{"formula": "amorphous SiO2 with 4.1 OH per nm²", "case": "HfI4 adsorbed on a full inhibitor layer of acetic acid (bound by AcOH + OH* → C2H3O2* + H2O; 3.4 per nm²), less one molecule per cell,, 1.45 nm² cell", "xc": "HSE06-D3(BJ)//r2SCAN+rVV10", "remark": "not checked against measurements; one patch of a glass that a learned potential made; the slab has a lower form", "molecular E_ads, negative for exothermic adsorption [eV]": -1.59}